Simulation summary

At the DD-r²SCAN level, zinc incorporated on the tin sublattice in rutile SnO$_2$ in P4$_2$/mnm (spin magnetic moments of 3 and 2 μB in charge states +1 and 0, respectively) (remark: the same atoms are lower as another defect; such values missed their lab check) shows a free-to-bound emission linewidth at 0 K (electron capture in charge state +1) of 0.50 eV. At the HSE06 hybrid DFT level, a fluorine interstitial paired with a substitutional zinc impurity in diamond cubic Si (spin magnetic moments of 1 and 0 μB in charge states 0 and -1, respectively) (remark: such values missed their lab check) shows a free-to-bound emission linewidth at 0 K (electron capture in charge state 0) of 0.16 eV and an emission FWHM at 0 K for hole capture in charge state -1 of 0.12 eV.